{"formula": "gaseous As(O)H", "case": "name: hydridooxoarsenic", "xc": "binary-encounter-Bethe (BEB) theory on Hartree-Fock orbitals with an ωB97M-V threshold", "remark": "this method missed its lab check", "total electron-impact ionization cross section at the peak [Å²]": 5.34}
{"formula": "gaseous BMe(NH2)2", "case": "name: diamino(methyl)borane", "xc": "binary-encounter-Bethe (BEB) theory on Hartree-Fock orbitals with an ωB97M-V threshold", "remark": "this method missed its lab check", "total electron-impact ionization cross section at the peak [Å²]": 9.87}
{"formula": "gaseous InH3(NH3)", "case": "name: amminetrihydridoindium", "xc": "binary-encounter-Bethe (BEB) theory on Hartree-Fock orbitals with an ωB97M-V threshold", "remark": "this method missed its lab check", "total electron-impact ionization cross section at the peak [Å²]": 8.63}
{"formula": "gaseous SePh2", "case": "name: diphenylselenium", "xc": "binary-encounter-Bethe (BEB) theory on Hartree-Fock orbitals with an ωB97M-V threshold", "remark": "this method missed its lab check", "total electron-impact ionization cross section at the peak [Å²]": 28.9}
{"formula": "gaseous MnCp(NH2)", "case": "name: amido(cyclopentadienyl)manganese", "xc": "binary-encounter-Bethe (BEB) theory on G0W0 levels//ωB97X-D3(BJ)", "remark": "not checked against measurements", "total electron-impact ionization cross section at the peak [Å²]": 18.9, "electron energy E_max at peak ionization cross section [eV]": 76}
{"formula": "gaseous SnH2(OMe)", "case": "name: dihydrido(methoxo)tin", "xc": "binary-encounter-Bethe (BEB) theory on Hartree-Fock orbitals with an ωB97M-V threshold", "remark": "this method missed its lab check", "total electron-impact ionization cross section at the peak [Å²]": 8.97}
{"formula": "gaseous Ru(vtms)(CO)3", "case": "name: tricarbonyl(vinyltrimethylsilane)ruthenium", "xc": "binary-encounter-Bethe (BEB) theory on Hartree-Fock orbitals with an ωB97M-V threshold", "remark": "not checked against measurements", "total electron-impact ionization cross section at the peak [Å²]": 28.6, "electron energy E_max at peak ionization cross section [eV]": 80}
{"formula": "gaseous Ni(CO)2(PH3)", "case": "name: dicarbonyl(phosphine)nickel", "xc": "binary-encounter-Bethe (BEB) theory on G0W0 levels//ωB97X-D3(BJ)", "remark": "not checked against measurements", "total electron-impact ionization cross section at the peak [Å²]": 15.3, "electron energy E_max at peak ionization cross section [eV]": 91}
{"formula": "gaseous Ru(OAc)3", "case": "name: tris(acetato)ruthenium", "xc": "binary-encounter-Bethe (BEB) theory on G0W0 levels//ωB97X-D3(BJ)", "remark": "not checked against measurements", "total electron-impact ionization cross section at the peak [Å²]": 29.8, "electron energy E_max at peak ionization cross section [eV]": 86}
{"formula": "gaseous AlMe(nBu)", "case": "name: butyl(methyl)aluminium", "xc": "binary-encounter-Bethe (BEB) theory on Hartree-Fock orbitals with an ωB97M-V threshold", "remark": "this method missed its lab check", "total electron-impact ionization cross section at the peak [Å²]": 17.3}
{"formula": "gaseous Nb(SiH3)Cl4", "case": "name: tetrachloro(silyl)niobium", "xc": "binary-encounter-Bethe (BEB) theory on G0W0 levels//ωB97X-D3(BJ)", "remark": "not checked against measurements", "total electron-impact ionization cross section at the peak [Å²]": 22.9, "electron energy E_max at peak ionization cross section [eV]": 66}
{"formula": "gaseous AlCl2(NEt2)", "case": "name: dichloro(diethylamido)aluminium", "xc": "binary-encounter-Bethe (BEB) theory on Hartree-Fock orbitals with an ωB97M-V threshold", "remark": "this method missed its lab check", "total electron-impact ionization cross section at the peak [Å²]": 21.0}
{"formula": "gaseous MoF5(hmds)", "case": "name: (bis(trimethylsilyl)amido)pentafluoromolybdenum", "xc": "binary-encounter-Bethe (BEB) theory on G0W0 levels//ωB97X-D3(BJ)", "remark": "not checked against measurements", "total electron-impact ionization cross section at the peak [Å²]": 36.0, "electron energy E_max at peak ionization cross section [eV]": 84}
{"formula": "gaseous P2", "case": "name: diphosphorus", "xc": "binary-encounter-Bethe (BEB) theory on G0W0 levels//ωB97X-D3(BJ)", "remark": "this method missed its lab check", "total electron-impact ionization cross section at the peak [Å²]": 7.75}
{"formula": "gaseous TeCl(NEtMe)", "case": "name: chloro(ethylmethylamido)tellurium", "xc": "binary-encounter-Bethe (BEB) theory on Hartree-Fock orbitals with an ωB97M-V threshold", "remark": "this method missed its lab check", "total electron-impact ionization cross section at the peak [Å²]": 18.0}
{"formula": "gaseous Bi(NMe2)3", "case": "name: tris(dimethylamido)bismuth", "xc": "binary-encounter-Bethe (BEB) theory on Hartree-Fock orbitals with an ωB97M-V threshold", "remark": "this method missed its lab check", "total electron-impact ionization cross section at the peak [Å²]": 28.0}